Sc2O (P63mc, #186) was studied in r2SCAN meta-GGA, where its density ρ equals 3.740 g/cm^3, its average nearest-neighbour interatomic distance equals 2.236 Å, its lattice constant a equals 3.223 Å, its lattice constant c equals 10.45 Å and its average O-site bond length (6 nearest neighbors) equals 2.237 Å.
MnFeCoPd (I-4m2, #119) was studied in DFT (PBEsol) (remark: not the ground state), where its density ρ equals 9.844 g/cm^3, its average nearest-neighbour interatomic distance equals 2.542 Å, its lattice constant a equals 3.605 Å, its lattice constant c equals 7.168 Å and its average Pd-site bond length (12 nearest neighbors) equals 2.544 Å.
VSnO4 (Pmc21) was studied in r2SCAN meta-GGA, where its density ρ equals 5.359 g/cm^3, its average nearest-neighbour interatomic distance equals 1.941 Å, its lattice constant a equals 3.072 Å, its lattice parameter b equals 4.913 Å, its lattice constant c equals 9.593 Å and its average Sn-site bond length (6 nearest neighbors) equals 2.059 Å.
Within r2SCAN meta-GGA, La2P4O8BrCl (I4/mmm, #139) is found to have a density ρ of 4.713 g/cm^3, an average nearest-neighbour interatomic distance of 2.175 Å, a lattice constant a of 5.077 Å, a lattice constant c of 17.63 Å and an average P-site bond length (4 nearest neighbors) of 1.957 Å.
Within r2SCAN meta-GGA, Sr3Zn6Sn3PbGe2 (Fmm2, #42) is found to have a density ρ of 6.397 g/cm^3, an average nearest-neighbour interatomic distance of 2.784 Å, a lattice constant a of 6.490 Å, a lattice parameter b of 19.60 Å, a lattice constant c of 11.13 Å and an average Sn-site bond length (5 nearest neighbors) of 2.739 Å.
As measured, SrSnO3 (orthorhombic, Pnma) has a density of 6.56 g/cm³ (powder, X-ray density). Within r2SCAN meta-GGA, SrSnO3 (P4/mbm, #127) is found to have a density ρ of 6.329 g/cm^3, an average nearest-neighbour interatomic distance of 2.166 Å, a lattice constant a of 5.689 Å, a lattice constant c of 4.123 Å and an average Sr-site bond length (8 nearest neighbors) of 2.732 Å.
Fe3Pd3Co2 (Pmmm, #47) was studied in DFT (PBEsol), where its density ρ equals 10.05 g/cm^3, its average nearest-neighbour interatomic distance equals 2.553 Å, its lattice constant a equals 3.679 Å, its lattice parameter b equals 3.725 Å, its lattice constant c equals 7.289 Å and its average Co-site bond length (12 nearest neighbors) equals 2.605 Å.
Within DFT (PBEsol), HgZn3Te4 (I-42m) is found to have a density ρ of 6.396 g/cm^3, an average nearest-neighbour interatomic distance of 2.650 Å, a lattice constant a of 6.179 Å, a lattice constant c of 12.34 Å and an average Hg-site bond length (4 nearest neighbors) of 2.802 Å.